DFT results

copper monotelluride (CuTe), P_Te in a sheet, with 6.25% phosphorus by LDA => density of states within about 0.4 eV of the Fermi level 0.336 states/eV per atom